MnTe2Zn in P312 | SevenNet-l3i5 (machine-learned potential) (remark: not the ground state) | elastic stiffness constant C44: 7.35 GPa | max. Γ phonon freq. (computed cell): 159.8 cm-1